DFT results

LAK gives rocksalt lithium iodide a TO phonon wavenumber at the Brillouin zone centre of 71.7 cm^-1. In the lab, it shows a zone-centre TO phonon of 144 cm⁻¹ (NaCl structure).